| Compound | Symmetry | Case | Functional | Remark | Result |
|---|---|---|---|---|---|
| orthorhombic titanium monosilicide (TiSi) | Cmmm, no. 65 | under biaxial strain of +2% in the (001) plane, other dimensions fixed | PBE | - | density of states within about 0.2 eV of the Fermi level 0.602 states/eV per atom; energy relative to the unstrained cell 9.091 meV/atom; mean in-plane stress, positive in tension 5.141 GPa |
| HfVN2 | P4/mmm | on the lattice of HfNbN2 | PW91 | - | density of states within about 0.2 eV of the Fermi level 0.697 states/eV per atom; mean Fermi velocity 3.303 10⁵ m/s; spin polarisation near the Fermi level 59.44 %; largest spin moment on one atom 1.719 μB |
| Ba2NbPbO6 | P4/mmm | - | LAK | - | density of states within about 0.2 eV of the Fermi level 0.083 states/eV per atom |
| MoReS4 | - | atomically thin sheet | PBE | - | density of states within about 0.2 eV of the Fermi level 0.491 states/eV per atom |
| GeSnSbCl | Amm2 | - | PBEsol | - | density of states within about 0.2 eV of the Fermi level 0.455 states/eV per atom; mean Fermi velocity 6.344 10⁵ m/s |
| tetragonal NiCu | P4/mmm, no. 123 | fixed AuCu cell | MS2 | - | density of states within about 0.2 eV of the Fermi level 0.931 states/eV per atom; mean Fermi velocity 2.950 10⁵ m/s; spin polarisation near the Fermi level -67.36 %; largest spin moment on one atom 0.884 μB |
| B19 MoIr | - | +2% [010] uniaxial strain | r2SCAN+rVV10 | - | density of states within about 0.2 eV of the Fermi level 0.665 states/eV per atom; mean Fermi velocity 5.738 10⁵ m/s |
| trigonal PbSi4C4Sn | P3m1, no. 156 | - | r²SCAN | - | density of states within about 0.2 eV of the Fermi level 0.157 states/eV per atom |
| NbWS2Se2 | - | atomically thin sheet | PBE | - | density of states within about 0.2 eV of the Fermi level 0.612 states/eV per atom |
| cubic YPb3 | Pm-3m, no. 221 | - | PBEsol | - | density of states within about 0.2 eV of the Fermi level 0.532 states/eV per atom |
| tetragonal Cd3BN3 | P4/mmm, no. 123 | +1% [100] uniaxial strain | PBEsol | - | density of states within about 0.2 eV of the Fermi level 0.081 states/eV per atom; energy relative to the unstrained cell 0.601 meV/atom; uniaxial stress, positive in tension 1.475 GPa |
| monoclinic Os4Cd3Si3 | C2/m, no. 12 | - | PBEsol | doubtful: the average over energy may be far from the value at the Fermi level itself, and can even change the other way | density of states within about 0.2 eV of the Fermi level 0.720 states/eV per atom |